DFT results

1. Ag2ClBr (R-3m), (11-20) surface, 4.1 Å film: DFT-PBE ⟨dNN⟩ 2.406 Å, height difference between the highest and lowest nuclei in the film 3.730 Å, minimum nearest-neighbour distance 2.376 Å
2. Si3Ge(010) surface (Imm2, #44), slab thickness 6.4 Å, H-passivated: DFT (LDA) electron affinity χ 3.93 eV